AlNi (space group Pm-3m), step along [011] on the Al-terminated (100) surface, unreconstructed, one layer high, from the vicinal (2 -1 1) surface with terraces 4.0 Å wide, second lowest-energy edge termination in PBEsol at midway chemical potentials, whose least coordinated atom is Ni with 8 neighbours, with 1 fewer Al atom per period than the crystal and its terraces would have; LDA on rescaled PBEsol geometries (remark: the same calculation in r2SCAN+rVV10 missed its lab check); step formation energy per period at chemical potentials midway between the elemental limits: 576 meV; step line energy at the midpoint of the chemical potential range bounded by the pure elements: 143.5 meV/Å; step energy per repeat unit under Ni-rich conditions (Δμ_Ni = 0 relative to elemental Ni): -134 meV; step energy per repeat unit under Al-rich conditions (Δμ_Al = 0 relative to elemental Al): 1286 meV
Ru (space group P63/mmc), step running along [-12-10] that results from misorientation towards (0001) on the (10-11) surface, single-height step modelled by the stepped (30-34) surface without reconstruction, terraces 15.6 Å across ending in two closely spaced planes, edge termination most favoured by PBEsol, whose most undercoordinated atom is 7-coordinate Ru; LDA on rescaled PBEsol geometries (remark: the same calculation in r2SCAN+rVV10 missed its lab check; depends on the convention for the terraces' area, here their perpendicular projection); step formation energy E_step per unit cell along the step: 420 meV; formation energy per unit length of step edge: 156.9 meV/Å
Rh (space group Fm-3m), [11-2]-oriented open step edge on the (111) face, unreconstructed, monatomic step, from vicinal (243), terrace width 8.0 Å; LDA on rescaled PBEsol geometries (remark: the same calculation in r2SCAN+rVV10 missed its lab check); step formation energy E_step per unit cell along the step: 1143 meV; formation energy per unit length of step edge: 248.5 meV/Å
AlRu (space group Pm-3m), step along [011] on the Al-terminated (100) surface, unreconstructed, one layer high, from the vicinal (3 -1 1) surface with terraces 6.3 Å wide, second lowest-energy edge termination in PBEsol at midway chemical potentials, whose least coordinated atom is Al with 4 neighbours, with 1 more Al atom per period than the crystal and its terraces would have; LDA on rescaled PBEsol geometries (remark: the same calculation in r2SCAN+rVV10 missed its lab check); step formation energy per period at chemical potentials midway between the elemental limits: 1887 meV; step line energy at the midpoint of the chemical potential range bounded by the pure elements: 450.5 meV/Å; step energy per repeat unit under Ru-rich conditions (Δμ_Ru = 0 relative to elemental Ru): 2515 meV; step energy per repeat unit under Al-rich conditions (Δμ_Al = 0 relative to elemental Al): 1259 meV